DFT results

1. short-circuited Ru(0001)/Pca2_1-Hf0.5Zr0.5O2(111)/Ru(0001) heterostructure, abrupt monodomain MFM stack, ordered alloy of 6 cation layers, hcp Ru strained to the ferroelectric, 1/2 additional O per terminal cation at the top electrode, P taken relative to cubic fluorite and pointing toward that electrode: PBEsol with a finer k-mesh on r²SCAN+rVV10 geometries (remark: not checked against measurements; includes any change in the interface's reconstruction) energy change from the stoichiometric interface (relative to O2 at 0 K, uncorrected) -3.01 eV per O added